{"compound": "PtVF8", "space_group": "Pmna", "system": "temperature: 300", "method": "r²SCAN+U+rVV10", "four-phonon contribution to the total scattering rate of heat-carrying phonons at 300 K (BTE, r2SCAN+U) [%]": 14.9, "MFP above which phonons contribute half of κ_L at 300 K from the Boltzmann transport equation with r²SCAN+U [nm]": 12.7}
{"compound": "NiPtRh2O6", "space_group": "R3", "system": "temperature: 300", "method": "r²SCAN+U", "four-phonon contribution to the total scattering rate of heat-carrying phonons at 300 K (BTE, r2SCAN+U) [%]": 2.2, "MFP above which phonons contribute half of κ_L at 300 K from the Boltzmann transport equation with r²SCAN+U [nm]": 181.3}
{"compound": "MnSnGeO6", "space_group": "P312", "system": "temperature: 300", "method": "r²SCAN+U", "four-phonon contribution to the total scattering rate of heat-carrying phonons at 300 K (BTE, r2SCAN+U) [%]": 2.1, "MFP above which phonons contribute half of κ_L at 300 K from the Boltzmann transport equation with r²SCAN+U [nm]": 128.8}
{"compound": "CaV2O5", "space_group": "Pmmn", "system": "temperature: 300", "method": "r²SCAN+U", "four-phonon contribution to the total scattering rate of heat-carrying phonons at 300 K (BTE, r2SCAN+U) [%]": 7.4, "MFP above which phonons contribute half of κ_L at 300 K from the Boltzmann transport equation with r²SCAN+U [nm]": 13.3}
{"compound": "NbV3O4(PO4)4", "space_group": "P4", "method": "r²SCAN+U+rVV10", "four-phonon contribution to the total scattering rate of heat-carrying phonons at 300 K (BTE, r2SCAN+U) [%]": 6.0, "MFP above which phonons contribute half of κ_L at 300 K from the Boltzmann transport equation with r²SCAN+U [nm]": 49.5}
{"compound": "GaCrTeO6", "space_group": "P42nm", "system": "temperature: 300", "method": "r²SCAN+U", "four-phonon contribution to the total scattering rate of heat-carrying phonons at 300 K (BTE, r2SCAN+U) [%]": 3.0, "MFP above which phonons contribute half of κ_L at 300 K from the Boltzmann transport equation with r²SCAN+U [nm]": 104.3, "r2SCAN+U isotope effect P = κ_pure/κ_nat − 1 on the lattice thermal conductivity at 300 K [%]": 2.6}
{"compound": "ZnNiO2", "space_group": "R-3m", "system": "temperature: 300", "method": "r²SCAN+U", "four-phonon contribution to the total scattering rate of heat-carrying phonons at 300 K (BTE, r2SCAN+U) [%]": 10.5, "MFP above which phonons contribute half of κ_L at 300 K from the Boltzmann transport equation with r²SCAN+U [nm]": 34.6, "r2SCAN+U isotope effect P = κ_pure/κ_nat − 1 on the lattice thermal conductivity at 300 K [%]": 2.2}
{"compound": "Ni7O10", "space_group": "P2/m", "system": "temperature: 300", "method": "r²SCAN+U", "four-phonon contribution to the total scattering rate of heat-carrying phonons at 300 K (BTE, r2SCAN+U) [%]": 3.0, "MFP above which phonons contribute half of κ_L at 300 K from the Boltzmann transport equation with r²SCAN+U [nm]": 41.4}
{"compound": "Na2PbNiO4", "space_group": "P4122", "system": "temperature: 300", "method": "r²SCAN+U", "four-phonon contribution to the total scattering rate of heat-carrying phonons at 300 K (BTE, r2SCAN+U) [%]": 3.9, "MFP above which phonons contribute half of κ_L at 300 K from the Boltzmann transport equation with r²SCAN+U [nm]": 78.0}
{"compound": "Ni6PtO8", "space_group": "Fm-3m", "system": "temperature: 300", "method": "r²SCAN+U", "four-phonon contribution to the total scattering rate of heat-carrying phonons at 300 K (BTE, r2SCAN+U) [%]": 5.8, "MFP above which phonons contribute half of κ_L at 300 K from the Boltzmann transport equation with r²SCAN+U [nm]": 152.1}
{"compound": "AlMo(BO3)2", "space_group": "R-3", "system": "temperature: 300", "method": "r²SCAN+U", "four-phonon contribution to the total scattering rate of heat-carrying phonons at 300 K (BTE, r2SCAN+U) [%]": 2.0, "MFP above which phonons contribute half of κ_L at 300 K from the Boltzmann transport equation with r²SCAN+U [nm]": 94.4}
{"compound": "Mg15Ni14O32", "space_group": "R32", "system": "temperature: 300", "method": "r²SCAN+U", "four-phonon contribution to the total scattering rate of heat-carrying phonons at 300 K (BTE, r2SCAN+U) [%]": 2.5, "MFP above which phonons contribute half of κ_L at 300 K from the Boltzmann transport equation with r²SCAN+U [nm]": 91.3}